{"compound": "Sc5Si3", "space_group": "P63/mcm", "system": "(0001) surface, ending in 2 Sc over Sc3Si3", "method": "r²SCAN", "work function [eV]": 2.38}
{"compound": "melilite-type Y2Be2GeO7(101) surface", "system": "top layer Y, then O, from the bulk band edges", "method": "r²SCAN", "electron affinity [eV]": 1.39}
{"compound": "aluminum nitride", "system": "silicon–calcium defect pair (Si(Al)–Ca(Al))", "method": "HSE06", "remark": "another spin is within 0.1 eV", "net spin moment (charge +2) [μB]": 2}
{"compound": "calcium ferrite-type magnesium aluminate", "system": "vacancy on the oxygen sublattice (V(O)), site 4c at 0.09 0.25 0.57", "method": "r2SCAN with HSE06 band edges", "remark": "further charges may be stable", "emission width at 300 K (hole capture at charge +1) [eV]": 0.91}
{"compound": "MgBeS2", "space_group": "#122", "system": "self-trapped hole", "method": "r²SCAN", "level above valence band [eV]": 0.79, "distortion energy [eV]": 0.79, "hopping barrier [eV]": 0.00}
{"compound": "CaSe2O5", "space_group": "Pbca", "system": "C on O's site, site 8c at 0.21 0.21 0.01", "method": "r2SCAN with HSE06 band edges", "remark": "further charges may be stable", "transition level above valence band (-1/-2) [eV]": 3.46, "transition level below conduction band (-1/-2) [eV]": 1.44}
{"compound": "NaCaSiO3(OH)", "space_group": "#4", "system": "oxygen self-interstitial (O(i))", "method": "r2SCAN with HSE06 band edges", "remark": "further charges may be stable", "unpaired electrons (charge +1)": 1, "unpaired electrons (charge 0)": 0.00, "unpaired electrons (charge -2)": 0.00}
{"compound": "Au3F8(10-1) surface", "space_group": "#14", "system": "top layer F, then AuF2, from the bulk band edges", "method": "HSE06", "electron affinity [eV]": 5.74}
{"compound": "Bi2OS2", "space_group": "P4/nmm", "system": "Bi on S's site, site 2c at 0.25 0.25 0.39", "method": "r2SCAN+rVV10 with HSE06 band edges", "remark": "further charges may be stable", "zero phonon line (hole capture at charge -1) [eV]": 0.66, "relaxation energy (hole capture at charge -1) [eV]": 0.17, "emission peak if radiative (hole capture at charge -1) [eV]": 0.50, "emission width at 300 K (hole capture at charge -1) [eV]": 0.22}
{"compound": "X1-YSO", "system": "interstitial hydrogen atom (H(i))", "method": "DD-RSH-CAM", "remark": "further charges may be stable", "transition level above valence band (+1/-1) [eV]": 5.42, "transition level below conduction band (+1/-1) [eV]": 2.76}
{"compound": "barium yttrium oxide(111) surface", "space_group": "#227", "system": "top layer half a layer of Y, then Ba", "method": "r²SCAN", "empty surface states below conduction bottom [eV]": 2.78, "tensile surface stress averaged over directions [N/m]": 0.1}
{"compound": "SrAlF5", "space_group": "P21/c", "system": "F vacancy, site 4e at 0.22 0.61 0.85", "method": "r2SCAN with HSE06 band edges", "zero phonon line (hole capture at charge 0) [eV]": 7.67, "relaxation energy (hole capture at charge 0) [eV]": 2.51, "mean phonon energy (hole capture at charge 0) [meV]": 49, "lower bound on the Huang Rhys factor (hole capture at charge 0)": 50.8, "classical barrier to nonradiative capture (hole capture at charge 0) [eV]": 2.66, "emission peak if radiative (hole capture at charge 0) [eV]": 5.16}
{"compound": "Hf3Mn2Ga6(011) surface", "space_group": "#59", "system": "top layer 2 Mn, then Ga and Ga", "method": "r²SCAN", "work function [eV]": 4.14}
{"compound": "EuAl2Ge(100) surface", "space_group": "#62", "system": "top layer Ge, then EuAl", "method": "r²SCAN", "tensile surface stress averaged over directions [N/m]": 1.7}
{"compound": "Mg0.244Zn0.756Se", "space_group": "#216", "system": "random alloy", "method": "r2SCAN+rVV10", "volume [Å³/atom]": 23.3}
{"compound": "α-quartz germania", "system": "Ga(i) diffusion, q = +1", "method": "r²SCAN", "remark": "The lowest form's or the saddle's largest moves, in the smaller cell and then in HSE06, add up to over 0.8 Å, so HSE06's value is less sure", "migration barrier (along [0 0 1]) [eV]": 1.12, "upper bound on the migration barrier (in all three dimensions) [eV]": 2.26}
{"compound": "Zr5Sb3P(10-10) surface", "space_group": "#193", "system": "top layer Sb, then Zr", "method": "r²SCAN", "surface energy [J/m2]": 1.21}
{"compound": "BaZnAsF(101) surface", "space_group": "#129", "system": "top layer Ba, then ZnF, from the bulk band edges", "method": "HSE06", "electron affinity [eV]": 1.61}
{"compound": "T′-La2PdO4(001) surface", "space_group": "#139", "system": "top layer half a layer of PdO2, then La", "method": "r²SCAN", "tensile surface stress averaged over directions [N/m]": 0.4}
{"compound": "Sr3BN3", "space_group": "P4/mmm", "system": "Li on Sr's site, site 2h at 0.5 0.5 0.29", "method": "HSE06", "remark": "further charges may be stable", "transition level above valence band (0/-1) [eV]": 0.03, "transition level below conduction band (0/-1) [eV]": 1.30}
{"compound": "AgNb3O8", "space_group": "#72", "system": "vacancy on the oxygen sublattice (V(O)), site 8j at 0.11 0.57 0", "method": "HSE06", "remark": "further charges may be stable", "transition level above valence band (+2/0) [eV]": 2.30, "transition level below conduction band (+2/0) [eV]": 0.74}
{"compound": "zinc-blende InP", "space_group": "F-43m", "system": "B on P's site", "method": "r2SCAN+rVV10 with HSE06 band edges", "remark": "further charges may be stable", "emission width at 300 K (hole capture at charge -2) [eV]": 0.21}
{"compound": "yttrium carbodiimide", "space_group": "#12", "system": "interstitial copper atom (Cu(i))", "method": "r2SCAN with HSE06 band edges", "transition level above valence band (+2/+1) [eV]": 0.43, "transition level below conduction band (+2/+1) [eV]": 3.14, "transition level above valence band (+1/0) [eV]": 2.65, "transition level below conduction band (+1/0) [eV]": 0.92, "transition level above valence band (0/-1) [eV]": 3.04, "transition level below conduction band (0/-1) [eV]": 0.53}
{"compound": "corundum aluminum oxide", "system": "Au(i) diffusion, q = -1", "method": "HSE06", "remark": "In r2SCAN a form with the displaced host atom further from the guest, or the host further rearranged, lies up to 0.1 eV below the lowest compact form", "migration barrier (in all three dimensions) [eV]": 1.14}
{"compound": "scandium carbodiimide(10-11) surface", "space_group": "#167", "system": "top layer CN2, then N, from the bulk band edges", "method": "HSE06", "ionization energy [eV]": 7.92}
{"compound": "zirconium nitride iodide", "space_group": "#166", "method": "r2SCAN+rVV10", "energy of formation [eV/atom]": -1.65}
{"compound": "Ca3Ga2P4", "space_group": "C2/c", "system": "Ga on P's site, site 8f at 0.11 0.33 0.48", "method": "HSE06", "transition level above valence band (-1/-2) [eV]": 1.18, "transition level below conduction band (-1/-2) [eV]": 0.50}
{"compound": "bismuth trifluoride(001) surface", "space_group": "#62", "system": "top layer 2 F, then F, from the bulk band edges", "method": "r²SCAN", "ionization energy [eV]": 7.59}
{"compound": "La5Nb2O12(100) surface", "space_group": "#12", "system": "top layer 2 La, then 4 O", "method": "r²SCAN", "remark": "The ionisation energy lies outside the usual range, so it may be wrong", "outer atoms move out from slab middle (La) [Å]": -0.24}
{"compound": "4H-germanium(10-10) surface", "system": "top layer Ge, then 2 Ge", "method": "r²SCAN", "work function [eV]": 4.68, "experiment": "Ge (Fd-3m): work function = 4.4 eV (300 K)"}
{"compound": "ScHfSb(001) surface", "space_group": "#129", "system": "top layer Sc, then Sb", "method": "r²SCAN", "surface energy [J/m2]": 0.81}
{"compound": "Pb0.867Cd0.133S", "space_group": "#225", "system": "random alloy", "method": "r2SCAN+rVV10", "mean nearest neighbour distances (Pb–S) [Å]": 2.96, "mean nearest neighbour distances (Cd–S) [Å]": 2.79}